First-principles data

We ran PBEsol (partly with r2SCAN force constants) + T-matrix and Boltzmann transport on a Be_C center in 3C-SiC (space group F-43m) (charge state +4, off-site Be (interstitial–vacancy-like), free-carrier scattering neglected, defect concentration 1×10²⁰ cm⁻³) (remark: the same calculation in r2SCAN missed its lab check on dopants that give free carriers; the defect's scattering is probably a little low; may not be converged in the phonon mesh; from a small supercell, whose images affect the defect strongly) and found that its lattice thermal conductivity κL at 200 K is 309 W/m-K, its lattice thermal conductivity κL at 400 K is 158 W/m-K and its lattice thermal conductivity κL at 600 K is 112 W/m-K.